{"formula": "Al2SnGeSb2Te8", "sg": "Pm", "xc": "SevenNet-0 (machine-learned potential)", "remark": "doubtful: it includes the strain energy of another functional's geometry", "formation energy per atom [eV per atom]": -0.25}
{"formula": "Ru2As2TeSe", "sg": "P-1", "xc": "r²SCAN", "formation energy per atom [eV per atom]": -0.50}
{"formula": "In5P3As2", "sg": "C2", "xc": "DFT-LDA", "remark": "doubtful: it includes the strain energy of another functional's geometry", "formation energy per atom [eV per atom]": -0.21}
{"formula": "In3Se", "sg": "Imm2", "xc": "r²SCAN", "formation energy per atom [eV per atom]": -0.25}
{"formula": "C16Co2F24S8", "sg": "P-1", "xc": "r²SCAN", "remark": "doubtful: it includes the strain energy of another functional's geometry", "formation energy per atom [eV per atom]": -1.13}
{"formula": "YInRu2O7", "sg": "Imma", "xc": "GGA-PBEsol", "remark": "not the ground state; doubtful", "formation energy per atom [eV per atom]": -1.75}
{"formula": "SnNbSe4", "sg": "C2/m", "xc": "r²SCAN+rVV10", "formation energy per atom [eV per atom]": -0.64}
{"formula": "CuZnHgBSe4", "sg": "I-4", "xc": "rSCAN", "remark": "doubtful: it includes the strain energy of another functional's geometry", "formation energy per atom [eV per atom]": -0.35}
{"formula": "RuCo2NiRhAl5", "sg": "Amm2", "xc": "SOGGA", "remark": "doubtful: it includes the strain energy of another functional's geometry", "formation energy per atom [eV per atom]": -0.72}
{"formula": "SrMgCdSi2", "sg": "P42/mmc", "xc": "TM", "formation energy per atom [eV per atom]": -0.32}
{"formula": "CsS3Cl", "sg": "R3m", "xc": "GGA-PBEsol", "formation energy per atom [eV per atom]": -0.41}
{"formula": "Sc2Ir3PdSi4", "sg": "P-4m2", "xc": "vdW-DF3-opt2", "formation energy per atom [eV per atom]": -0.89}